Computed values

r2SCAN predicts that CoPt<sub>5</sub> (Amm2) has a near-Fermi-level density of states (DOS, window half-width ≈ 0.4 eV) of 1.044 states/eV per atom, an electron spin polarization in an energy window around E<sub>F</sub> of -24.08 % and a largest local spin magnetic moment μ<sub>spin</sub> of 2.293 μ_B.

r2SCAN predicts that the neutral point defect V<sub>Na</sub> in LiNaNb<sub>2</sub>Se<sub>4</sub> (P-3m1) (simulation box of 32 atoms) has a mean radial displacement of the defect's first coordination shell (positive outward) of 0.008 Å and a largest atomic shift in the host crystal of 0.029 Å.